BaPbHgO₂Cl₂ [Cm] was studied in rSCAN (remark: doubtful: it includes the strain energy of another functional's geometry), where its heat of formation equals -1.76 eV per atom. Ta₃VCrN₅ [R3m] was studied in DFT-PBEsol, where its heat of formation equals -0.96 eV per atom. Within DFT-PBEsol, Ba₄As₂S [Fd-3m] is found to have a heat of formation of -1.29 eV per atom. Within rMS-RPBEl, ReNiSn [P-43m] (remark: doubtful: it includes the strain energy of another functional's geometry) is found to have a heat of formation of 0.48 eV per atom. Within PET-OMat-S (machine-learned potential), SnHg₂Zn₂Se₅ [R3m] is found to have a heat of formation of -0.37 eV per atom. IrSe₂ [P4₂/mnm] was studied in TM, where its heat of formation equals -0.02 eV per atom. Ti4SnC2Se [P-6m2] was studied in DFT-PBEsol, where its heat of formation equals -1.01 eV per atom. Within SCAN+rVV10, Au3VO4 [I-42m] (remark: doubtful: it includes the strain energy of another functional's geometry) is found to have a heat of formation of -0.66 eV per atom. Zn2SnPbW2O12 [P-3] was studied in DFT-r2SCAN, where its heat of formation equals -1.81 eV per atom. Ti₃Ir [Fm-3m] was studied in DFT-HSE06 (remark: not the ground state), where its heat of formation equals -0.71 eV per atom. stannite Cu₂CdSnS₄ was studied in DFT-r2SCAN, where its heat of formation equals -0.53 eV per atom. Within WC, TlGaAl₃O₈ [Cm] (remark: doubtful: it includes the strain energy of another functional's geometry) is found to have a heat of formation of -2.13 eV per atom. Rh₈Ga [I4/mmm] was studied in DFT-PBEsol, where its heat of formation equals -0.09 eV per atom. Within PET-MAD-S 1.6 (machine-learned potential), Hg5SSeTe3 [R3m] is found to have a heat of formation of -0.20 eV per atom. Al₇NAs₆ [R3m] was studied in DFT-r2SCAN, where its heat of formation equals -0.57 eV per atom. columbite-type SnO₂ was studied in RPA@r²SCAN, where its heat of formation equals -1.93 eV per atom. Experiment gives SnO2 (rutile, P42/mnm) a formation enthalpy of -138.8 kcal/mol. ZnInAlSeTe₃ [P1] was studied in MACE-MPA-0 (machine-learned potential), where its heat of formation equals -0.52 eV per atom. Cu2Bi2ZrO4Se2 [I4/mmm] was studied in HSE06+D3(BJ) (remark: doubtful: it includes the strain energy of another functional's geometry), where its heat of formation equals -1.52 eV per atom. CdAu₄As₂ [R-3m] was studied in DFT-r2SCAN (remark: doubtful: it relaxed to a cell whose proportions differ from the given one's by over 8%), where its heat of formation equals 0.15 eV per atom. Within SG4, SrBi₂S₄ [Cmcm] (remark: doubtful: it includes the strain energy of another functional's geometry) is found to have a heat of formation of -0.85 eV per atom. Within OFR2, Li₄Ag₃ [I4/mmm] (remark: doubtful: it includes the strain energy of another functional's geometry) is found to have a heat of formation of -0.14 eV per atom. Within RPA@r²SCAN, VTaCS₂ [P3m1] is found to have a heat of formation of -0.97 eV per atom. Within DFT-PBEsol, HgAs2 [Pna21] is found to have a heat of formation of 0.08 eV per atom. NbSi₄C₅ [R3m] was studied in DFT-r2SCAN, where its heat of formation equals -0.16 eV per atom. Mg₂Cd₃S₄Se [I-4m2] was studied in PET-OMat-S (machine-learned potential), where its heat of formation equals -0.92 eV per atom. Cu3VSe2Te2 [I-4m2] was studied in DFT-HSE06, where its heat of formation equals -0.49 eV per atom. Within SevenNet-0 (machine-learned potential), WZnSi₂ [I-4m2] is found to have a heat of formation of -0.06 eV per atom. Ag₃CuTl₄Te₈ [P-4] was studied in DFT-r2SCAN, where its heat of formation equals -0.17 eV per atom. Within BEEF-vdW, Mo₅Ag₂ [C2/m] (remark: doubtful: it includes the strain energy of another functional's geometry) is found to have a heat of formation of 0.49 eV per atom. Within DFT-r2SCAN, In2GaAl2Sb5 [I-4m2] is found to have a heat of formation of -0.23 eV per atom. Within vdW-DF, Mg₂CuAlSe₄ [I-42m] is found to have a heat of formation of -1.04 eV per atom. Ca₂Ni₃Ga [R-3m] was studied in DFT-HSE06, where its heat of formation equals -0.26 eV per atom.